First-principles data

We ran HSE06 on B on Si's site next to B on Si's site in Si2N2O in Cmc21 (in its lowest form at each charge) (remark: the pair may not be bound; not checked against measurements) and found that its minimum principal component of the elastic dipole tensor, charge state -2, Fermi level at the valence band maximum (positive for expansion) is -14.3 eV, its intermediate principal double-force moment of the defect (elastic dipole, positive = expansive), charge -2, Fermi level at the top of the valence band is -11.8 eV and its highest principal component of the elastic dipole tensor, P_max (charge state -2, Fermi level at the valence band maximum, positive for expansion of the host) is -10.5 eV.

When interstitial Zn in cubic Sc2O3 in Ia-3 (in the lowest form on its migration path) is calculated with r²SCAN (remark: not checked against measurements), the minimum principal component of the elastic dipole tensor, charge state +2, Fermi level at the valence band maximum (positive for expansion) is 7.1 eV, the intermediate principal double-force moment of the defect (elastic dipole, positive = expansive), charge +2, Fermi level at the top of the valence band is 7.1 eV and the highest principal component of the elastic dipole tensor, P_max (charge state +2, Fermi level at the valence band maximum, positive for expansion of the host) is 9.5 eV.